1. RuIrGa2 (P4/mmm): PBEsol C44 105.2 GPa, VRH Poisson's ratio 0.311, longitudinal sound velocity v_l (polycrystalline) 5.323 km s⁻¹, v_t (polycrystal) 2.786 km s⁻¹, θ_D from the mean sound velocity 389.4 K